First-principles data

Formula & Symmetry & Case & Functional & Remark & Result \\
\hline
ScPtNiGa(10$\bar{1}$0) slab & P6$_3$mc, hexagonal & 10.8 Å thick film & r²SCAN+rVV10 & - & calculated E$_{gap}$ 0.0 eV \\
KNi$_2$Sb$_2$P$_2$(100) slab & Immm, orthorhombic & 9.4 Å thick film & PBEsol & - & electron work function 3.9 eV \\
PtV$_2$Te$_6$ & C2/m, monoclinic & 2D sheet, layer count 2 & HSE06+D3(BJ) & - & electron work function 5.1 eV \\
Nb8Au & I4/mmm & (110) surface, 20.5 Å film & LDA & - & electron work function 4.3 eV \\
Mg$_3$Hf$_2$TiN$_6$(100) slab & C2/m, monoclinic & 19.8 Å thick film & TASK & - & CBM depth below vacuum 1.9 eV \\
Pd$_5$Al$_3$ & Pbam, orthorhombic & Cd$_{Pd}$ defect (next to 6 Al and 7 Pd), 1-in-20 replacement & r²SCAN+SOC & - & density of states within about 0.4 eV of the Fermi energy 0.334 states/eV per atom \\
SrLaRu$_2$Ge$_2$ & P4mm, tetragonal & Zn$_{Ge}$ defect (site 1 of 2), 1-in-8 replacement & AM05 & doubtful: it includes the strain energy of another functional's geometry & substitutional energy 1.6 eV \\
AgIn3Sn2S8 & R3m & Pb substituting for Sn (6-fold site), 1 in 4 & HSE06 & - & density of states within about 0.4 eV of the Fermi energy 0.012 states/eV per atom \\
Pt5Pd3 & P4/mmm & (110) surface, 3.9 Å film & PBEsol & doubtful & density of states within about 0.2 eV of the Fermi energy 1.821 states/eV per atom \\
Ba$_2$CaMg$_3$ & P4/mmm, tetragonal & - & PBEsol & - & cell length a 4.138 Å; unit-cell edge length c 12.63 Å \\
Ba2Mg2Ga & P-1 & Al substituting for Ga, 1 in 6 & optB88-vdW & doubtful: it includes the strain energy of another functional's geometry & substitutional energy 0.4 eV \\
Y2OBr2 & C2/m & sheet, 1 layer & r²SCAN+D3(BJ) & - & CBM depth below vacuum 4.2 eV \\
WSnS$_4$ & C2/m, monoclinic & 2D sheet, layer count 2 & r²SCAN+D3(BJ) & - & density of states within about 0.2 eV of the Fermi energy 0.251 states/eV per atom \\
LaHf$_2$Pd$_9$ & P4/mmm, tetragonal & Hf$_{Pd}$ (q = 0) defect (site 3 of 4), 24-atom supercell, elemental reference states & HSE06 & doubtful: it includes the strain energy of another functional's geometry & energy of formation 3.1 eV \\
Sc5SbSe5 & C2/m & - & PBEsol & - & lowest optical phonon frequency at Γ (imaginary shown as negative) 70.91 cm⁻¹ \\
Hf$_2$TlC MAX phase(10$\bar{1}$0) slab & - & 8.6 Å thick film & PET-OMAD-S (machine-learned potential) & - & surface energy γ 2.2 J/m² \\